As measured, unstrained GeBi2Te4 (R-3m) has a band gap of 0.18 eV. HSE06 predicts that GeBi₂Te₄ (space group R3̄m) ([0001] axis strained by -1.5%, remaining dimensions unchanged) has a computed E_gap of 0.92 eV.